First-principles data

- Zn2Hg2SSeTe2 (Fmm2): HSE06 calculated E$_{gap}$ 0.7 eV
- ordered Cs$_{0.5}$Rb$_{0.5}$In$_{0.5}$Ga$_{0.5}$O$_2$ (I-4): LDA formation energy -1.8 eV per atom
- TiNiCo$_4$ (F-43m): PBEsol lowest zone-centre optic mode frequency (negative when imaginary) 59.46 cm^-1
- ilmenite-type ZnSiO3 (R-3), -0.75% uniaxial strain along [1-100]: r2SCANh calculated E$_{gap}$ 5.7 eV